Computed values

At the DFT (LDA) level, tetragonal MgSc₂Fe (P4/mmm, No. 123) (remark: doubtful) shows an average band velocity magnitude at EF of 3.041 10⁵ m/s.

According to PET-OMat-S (machine-learned potential), tetragonal WMo₂Cr (P4mm, No. 99) has a Hill shear modulus of 112.0 GPa, a polycrystalline Young's modulus (Hill) of 292.6 GPa, an elastic stiffness c11 of 439.2 GPa, an elastic stiffness c12 of 153.8 GPa, an elastic stiffness c13 of 159.8 GPa and an elastic stiffness c33 of 445.4 GPa.

According to vdW-DF-cx, a neutral thallium-on-tellurium antisite defect in tetragonal Tl₅Te₂Br (I4/mcm, No. 140) (pure-element reservoirs, 32-atom supercell) (remark: doubtful: it includes the strain energy of another functional's geometry) has an E_f of 2.24 eV.

According to DFT-HSE06, a (110) film of Sr2PdCuAs4 (about 8 Å thick (on the ordered crystal's own axes)) has a mean density of states in a window of roughly ±0.2 eV centred on EF of 0.335 states/eV per atom.

At the HISS level, a 2D sheet of monoclinic TiSnS₃Se (Cm, No. 8) (1 layer thick) shows a calculated Eg of 0.72 eV.

At the DFT (LDA) level, SrRhO4 (C2/c) (remark: doubtful: it includes the strain energy of another functional's geometry) shows a formation energy from the elements of -1.68 eV per atom.

At the r2SCAN+rVV10 level, a 2D sheet of monoclinic CdSn₂O₂Br₂ (C2/m, No. 12) (1 layer thick) shows an average nearest-neighbor distance of 2.340 Å, a thickness excluding van der Waals radii of 3.986 Å, an a-axis lattice constant of 3.708 Å and a unit cell dimension b of 12.59 Å.

At the r2SCAN+D3(BJ)-ATM+SOC level, a neutral vacant indium site (site 3 of 3) in orthorhombic MgSc₄In₃ (Pmma, No. 51) (pure-element reservoirs, 32-atom supercell) (remark: doubtful: it includes the strain energy of another functional's geometry) shows an E_f of 2.36 eV.

At the DFT-PBEsol level, Ba2AgAu4Sb3 (P-4m2) shows a mean density of states in a window of roughly ±0.4 eV centred on EF of 0.323 states/eV per atom.

According to DFT-r2SCAN, H2CoSO5 (C2/c) has a largest local magnetic moment (spin contribution) of 2.727 μ_B.

At the DFT-PBEsol level, a neutral vacant nickel site in hexagonal YNi₂In (P6₃/mmc, No. 194) (periodic cell with 32 atoms) shows a mean density of states in a window of roughly ±0.4 eV centred on EF of 0.693 states/eV per atom.

According to DFT (LDA), monoclinic Cs₂AlGaH₄ (Pm, No. 6) (remark: doubtful: it includes the strain energy of another functional's geometry) has an energy of mixing ΔE_mix (reference states: CsAlH₂ and CsGaH₂, both in space group Cmcm) of -5.168 meV atom⁻¹.

According to DFT-r2SCAN, Zr3TiIn3Se8 (R-3m) has a mean density of states in a window of roughly ±0.4 eV centred on EF of 0.585 states/eV per atom.

According to DFT-HSE06, GaAl4P2Sb3 (Imm2) has an a-axis lattice constant of 4.152 Å, a unit cell dimension b of 4.155 Å, a unit cell dimension c of 29.48 Å, a density of 3.950 g/cm³, an average nearest-neighbor distance of 2.512 Å and an average distance from Sb to its 4 nearest neighbors of 2.623 Å.

At the DFT (LDA) level, tetragonal TiMoN (P4/nmm, No. 129) shows a mean density of states in a window of roughly ±0.4 eV centred on EF of 0.580 states/eV per atom.

At the DFT-HSE06 level, the (100) surface plane of tetragonal Sc₃Mo₄ (I4/mmm, No. 139) (6.3 Å thin film) shows a calculated Eg of 0.00 eV.